Computed values

| Crystal | Space group | measured | Theory | Formation enthalpy [eV atom⁻¹] |
|---|---|---|---|---|
| 1T'-tungsten ditelluride | No. 11 | WTe2 (Pmn21): formation enthalpy -38 kJ/mol, or -0.131 eV/atom (single crystal, 298.15 K, fluorine combustion calorimetry) | r2SCAN+rVV10 | -0.1 |
| Sr2Pt7In12 | No. 174 | - | r²SCAN | -0.7 |
| Na2MgB4N4H20 | No. 88 | - | r²SCAN | -0.4 |
| K2NaOI | No. 123 | - | r2SCAN+rVV10 | -1.4 |
| ZrCo2Pt | No. 123 | - | r²SCAN | -0.5 |
| Co5ZnGa4 | No. 123 | - | r²SCAN | -0.1 |
| Mg2GaCrN4 | No. 31 | - | r²SCAN | -0.8 |
| Ca2Ni4ZnP3 | No. 115 | - | r²SCAN | -0.8 |
| RbPdH | Cmcm | - | r²SCAN | -0.3 |
| Ba3Lu2WO9 | No. 164 | - | r²SCAN | -3.3 |
| LiBiW2O8 | No. 13 | - | r²SCAN | -2.2 |
| Cs3RbTl2F6 | No. 12 | - | r²SCAN | -2.5 |
| Pd5Au4Zn | P4/mmm | - | r²SCAN | -0.2 |
| MoRhPt | Imm2 | - | r²SCAN | -0.3 |
| KNa2Ag3P2 | R-3m | - | r²SCAN | -0.4 |
| PbPd(BO3)2 | No. 148 | - | r²SCAN | -1.7 |